First-principles data

compound  system  theory  remark  result
layer of SiO2 on top of Si3N4  O vacancy (charge 0; 0.4 Å into the amorphous SiO2 from the interface; nearest its centre are Si at 1.4 Å, Si at 1.4 Å and O at 2.3 Å) in a stack  PBEsol on HSE06 geometries  atoms' shifts narrowly missed their lab check; one small model of the interface  initial-state Si 2p BE shift due to the defect for the atom with the lower of 2 distinct values 1.4 Å from its center -0.27 eV; defect-induced ΔE_B(Si 2p) (initial state, one atom 1.4 Å from the defect center, higher of 2 distinct values there) -0.06 eV; defect-induced O 1s BE shift in the initial-state approximation (one atom, 2.3 Å from the defect center) 0.09 eV; defect-induced O 1s BE shift in the initial-state approximation (one atom, 2.4 Å from the defect center) 0.01 eV; defect-induced O 1s BE shift in the initial-state approximation (one atom, 2.5 Å from the defect center) 0.06 eV; defect-induced O 1s BE shift in the initial-state approximation (one atom, 2.6 Å from the defect center) -0.08 eV
hydrogen in-diffusion at Ru(10-10)  H coverage 10.1 nm⁻² (7 per cell), least strongly bound atom, lowest-energy adsorption site → lowest-energy subsurface site (depth ≤ 2.15 Å), others stay on the surface  r2SCAN+rVV10 on rescaled rev-vdW-DF2 geometries  not checked against measurements  overall activation barrier E_a (not ZPE-corrected) 1.06 eV
near-interface oxygen interstitial in SiO2/4H-SiC(11-20)  1.0 Å inside a-SiO2 from interface 2, Si coordination number 2 (q = +2) and 2 (q = -2)  TASK  one site in one model; shallow levels aren't counted; includes a wider rearrangement of the stack; its rebonding leaves an atom further out short of a bond; the defect moves or rebonds away from this site; its depth differs with its charge  stable charge state at the VBM of 4H-SiC 2 e; equilibrium charge state at E_F = E_C in 4H-SiC -2 e
NiF2(110) surface  reaction Ni* + F* + HBr(g) → NiBr* + HF(g) at a top Ni atom (originally bonded to 5 F), in-plane supercell area: 1.20 nm2  rev-vdW-DF2//r2SCAN+rVV10  not checked against measurements; a state may be metastable; its electronic state is in doubt  reaction energy of ligand uptake -0.19 eV